In4N2PAs in Cm
functional: PBEsol
atomic volume: 20.6 Å^3/atom

UBiTe in P4/nmm
functional: r2SCAN
atomic volume: 31.1 Å^3/atom